Simulation summary

Within SevenNet-0 (machine-learned potential), AuAl$_3$As$_2$Se$_2$ (P$\bar{4}$m2, No. 115) is found to have a ΔH$_f$ of -0.5 eV/atom.

the Mo-Al compound Mo$_2$Al$_3$ (Fdd2, No. 43) was studied in PET-OMAD-S (machine-learned potential), where its ΔH$_f$ equals -0.1 eV/atom.

K$_2$TiBr$_4$Cl$_2$ (I4/mmm, No. 139) was studied in optB88-vdW, where its ΔH$_f$ equals -1.9 eV/atom.

the zirconium vanadium phosphide ZrV$_3$P$_2$ (I4mm, No. 107) was studied in MS-B86bl, where its ΔH$_f$ equals -0.9 eV/atom.

Ca$_4$SeSF$_4$ (C2/m, No. 12) was studied in SCAN+rVV10, where its ΔH$_f$ equals -3.5 eV/atom.

the La-Au compound La$_3$Au (P4/mmm, No. 123) was studied in PET-OMat-S (machine-learned potential), where its ΔH$_f$ equals -0.4 eV/atom.

CoC$_2$N$_2$SeS (Cm, No. 8) was studied in r²SCAN (remark: doubtful: it includes the strain energy of another functional's geometry), where its ΔH$_f$ equals 0.2 eV/atom.

Ta5VC6 (P-3m1) was studied in PET-OMat-S (machine-learned potential), where its ΔH$_f$ equals -0.6 eV/atom.

BaGeF4 (Amm2) was studied in PET-MAD-S 1.6 (machine-learned potential), where its ΔH$_f$ equals -3.2 eV/atom.

BaSe3 (Cmcm) was studied in r2SCAN+D3(BJ)-ATM+SOC (remark: doubtful: it includes the strain energy of another functional's geometry), where its ΔH$_f$ equals -1.2 eV/atom.

Within PBEsol+D3, In$_4$PAs$_2$Sb (P$\bar{4}$2m, No. 111) (remark: doubtful: it includes the strain energy of another functional's geometry) is found to have a ΔH$_f$ of -0.1 eV/atom.

ScPO4 (P21/c) was studied in GGA-PBEsol, where its ΔH$_f$ equals -2.7 eV/atom.

GeSc$_4$STe$_6$ (P$\bar{3}$m1, No. 164) was studied in rVV10, where its ΔH$_f$ equals -1.1 eV/atom.

the Ti-Co-Al compound TiCo$_3$Al$_2$ (P4/mmm, No. 123) was studied in LDA (remark: doubtful: it includes the strain energy of another functional's geometry), where its ΔH$_f$ equals -0.6 eV/atom.

Within GGA-PBEsol, the zirconium iridium phosphide ZrIr$_5$P (P4/mmm, No. 123) is found to have a ΔH$_f$ of -0.6 eV/atom.

Zr3Rh2In3 (P-62m) was studied in rVV10 (remark: doubtful: it includes the strain energy of another functional's geometry), where its ΔH$_f$ equals -0.5 eV/atom.

Within r²SCAN, the tungsten titanium tin sulfide WTiSn$_2$S$_8$ (C2/m, No. 12) is found to have a ΔH$_f$ of -0.7 eV/atom.

Within GGA-PBEsol, NbWCN (Pm) is found to have a ΔH$_f$ of -0.7 eV/atom.

the Ni-In compound NiIn$_2$ (I4/mcm, No. 140) was studied in GGA-PBEsol, where its ΔH$_f$ equals -0.2 eV/atom.

Sc$_3$AuGa$_2$AlGe$_2$ (Amm2, No. 38) was studied in PET-OMAD-S (machine-learned potential), where its ΔH$_f$ equals -0.7 eV/atom.

Within r2SCAN+D3(BJ), Cs$_2$NaAlBr$_3$F$_3$ (Fmm2, No. 42) is found to have a ΔH$_f$ of -2.6 eV/atom.

the Cu-Ni-Al compound Cu$_2$NiAl$_3$ (P4/mmm, No. 123) was studied in optB88-vdW, where its ΔH$_f$ equals -0.3 eV/atom.

FeB-type HfSi was studied in r2SCAN+rVV10 (remark: doubtful: it includes the strain energy of another functional's geometry), where its ΔH$_f$ equals -0.9 eV/atom. In experiments on it, the formation enthalpy is -34 kcal/mol (298 K, listed as formation energy).

TaCuGa2 (P4/mmm) was studied in r2SCAN+D3(BJ)-ATM, where its ΔH$_f$ equals -0.2 eV/atom.